Computed values

* ordered Si₀.₂₅Ge₀.₇₅O₂ (P3m1): r2SCAN+D3(BJ) (remark: doubtful: the cell and its end members may not have kept one structure) mixing energy relative to SiO₂ and GeO₂ in the P63/mmc structure 10.47 meV atom⁻¹
* ordered Si₀.₅Ge₀.₅O₂ (P6₃mc): GGA-PBE (remark: doubtful: it includes the strain energy of another functional's geometry) mixing energy relative to SiO₂ and GeO₂ in the P63/mmc structure 5.424 meV atom⁻¹
* ordered Si₀.₇₅Ge₀.₂₅O₂ (P3m1): SCAN (remark: doubtful: it includes the strain energy of another functional's geometry) mixing energy relative to SiO₂ and GeO₂ in the P63/mmc structure 15.23 meV atom⁻¹